Calculated properties

Formula	Space group	Theory	Calculated lowest direct bandgap [eV]
Ga4GeSiS4	R3m	HSE	1.29
AuSnAs	Cc	HSE	0.35
monoclinic KAsP2S6	P21	HSE	2.91
triclinic Pd2BrCl3	P1	HSE	2.24
orthorhombic HCN (hydrogen cyanide)	Imm2	HSE	8.58
TlScS2	P63/mmc	HSE	2.83
monoclinic LuMgF5	C2/c	HSE	9.38
trigonal Tl2InBr2Cl	P-3m1	HSE	2.03